Calculated properties

compound	space group	functional	remark	enthalpy of formation [eV per atom]
BaSrHfNbO$_{6}$	F$\bar{4}$3m	DFT (PBE)	doubtful: it includes the strain energy of another functional's geometry	-3.08